Calculated properties

* NiTa2S6 in C2/m, sheet, 1 layer: PBEsol+DMFT max. long-lived d moment (PM state) 0.037 μ_B, largest equal-time local magnetic moment of any d shell 0.983 μ_B, m*/m_band 1.025
* orthorhombic RuCoCu2Al5 in No. 44: PBEsol+DMFT max. long-lived d moment (PM state) 0.562 μ_B, largest equal-time local magnetic moment of any d shell 1.587 μ_B, m*/m_band 1.433
* orthorhombic Ca2VO3 in No. 71, Cl substitutional on O (Cl_O) (site 1 of 2), 1 in every 24 substituted: PBEsol+DMFT max. long-lived d moment (PM state) 3.844 μ_B, largest equal-time local magnetic moment of any d shell 3.888 μ_B
* tetragonal WFePt2 in No. 123, (110) surface plane, thickness t = 7.7 Å: PBEsol+DMFT max. long-lived d moment (PM state) 2.834 μ_B, largest equal-time local magnetic moment of any d shell 2.950 μ_B
* tetragonal Ti2Ru3Ni2Al3 in No. 99: PBEsol+DMFT max. long-lived d moment (PM state) 0.078 μ_B, largest equal-time local magnetic moment of any d shell 1.575 μ_B, m*/m_band 1.153
* monoclinic Fe5Ga in No. 12, (100) surface plane, thickness t = 6.9 Å: PBEsol+DMFT max. long-lived d moment (PM state) 2.584 μ_B, largest equal-time local magnetic moment of any d shell 2.780 μ_B
* tetragonal Cu3AsSe4 in No. 121, Cr substitutional on As (Cr_As), 1 in every 4 substituted: PBEsol+DMFT max. long-lived d moment (PM state) 3.085 μ_B, largest equal-time local magnetic moment of any d shell 3.414 μ_B
* Co4PdNi in Amm2, (110) surface, 4.3 Å film: PBEsol+DMFT max. long-lived d moment (PM state) 1.586 μ_B, largest equal-time local magnetic moment of any d shell 1.872 μ_B, m*/m_band 3.589
* tetragonal CoPtPdNi in No. 119: PBEsol+DMFT max. long-lived d moment (PM state) 1.699 μ_B, largest equal-time local magnetic moment of any d shell 1.944 μ_B
* HfMnAu4 in P4/mmm, Zr substituting for Hf, 1 in 4: PBEsol+DMFT max. long-lived d moment (PM state) 3.911 μ_B, largest equal-time local magnetic moment of any d shell 3.996 μ_B
* B2 YRh in Pm-3m: PBEsol+DMFT max. long-lived d moment (PM state) 0.061 μ_B, largest equal-time local magnetic moment of any d shell 1.175 μ_B, m*/m_band 1.084
* Mn2Ir, slab cut parallel to the (010) plane, thickness: approx. 7 Å: PBEsol+DMFT (remark: not the ground state) max. long-lived d moment (PM state) 3.747 μ_B, largest equal-time local magnetic moment of any d shell 3.881 μ_B
* CrGe2 in Pnma, (001) surface, 8.2 Å film: PBEsol+DMFT max. long-lived d moment (PM state) 3.436 μ_B, largest equal-time local magnetic moment of any d shell 3.680 μ_B
* orthorhombic MoMn2B4 in No. 71, (100) surface plane, thickness t = 6.0 Å: PBEsol+DMFT max. long-lived d moment (PM state) 2.817 μ_B, largest equal-time local magnetic moment of any d shell 3.135 μ_B
* monoclinic Fe3CoP4 in No. 6, neutral P vacancy defect (Vac_P) (site 4 of 4), supercell size: 32 atoms: PBEsol+DMFT max. long-lived d moment (PM state) 0.702 μ_B, largest equal-time local magnetic moment of any d shell 1.758 μ_B
* rhombohedral Hf3VN4 in No. 166: PBEsol+DMFT max. long-lived d moment (PM state) 0.660 μ_B, largest equal-time local magnetic moment of any d shell 1.854 μ_B
* CoNi2Se4 in C2/m, (010) surface, 7.2 Å film: PBEsol+DMFT max. long-lived d moment (PM state) 0.185 μ_B, largest equal-time local magnetic moment of any d shell 1.471 μ_B, m*/m_band 1.295
* WRu5 in P-62m, (10-10) surface, 4.1 Å film: PBEsol+DMFT max. long-lived d moment (PM state) 0.213 μ_B, largest equal-time local magnetic moment of any d shell 1.608 μ_B, m*/m_band 1.230
* monoclinic RhNi5Cu6 in No. 10, (001) surface plane, thickness t = 12.3 Å: PBEsol+DMFT max. long-lived d moment (PM state) 0.577 μ_B, largest equal-time local magnetic moment of any d shell 1.141 μ_B, m*/m_band 2.175
* Fe14AlSi in P4/mmm, neutral Fe vacancy (site 1 of 5), 32-atom cell: PBEsol+DMFT max. long-lived d moment (PM state) 2.255 μ_B, largest equal-time local magnetic moment of any d shell 2.569 μ_B
* cubic NbRhCoGa in No. 216: PBEsol+DMFT max. long-lived d moment (PM state) 1.285 μ_B, largest equal-time local magnetic moment of any d shell 1.700 μ_B
* Ti2WRh, slab cut parallel to the (110) plane, ~9 Å thick, outermost Ti replaced by Hf: PBEsol+DMFT max. long-lived d moment (PM state) 0.074 μ_B, largest equal-time local magnetic moment of any d shell 1.569 μ_B, m*/m_band 1.038
* orthorhombic MnFe3Pt4Ni8 in No. 25: PBEsol+DMFT max. long-lived d moment (PM state) 3.572 μ_B, largest equal-time local magnetic moment of any d shell 3.729 μ_B
* orthorhombic TiNiGeSi in No. 31, (100) surface plane, thickness t = 3.8 Å: PBEsol+DMFT max. long-lived d moment (PM state) 0.182 μ_B, largest equal-time local magnetic moment of any d shell 1.637 μ_B, m*/m_band 1.232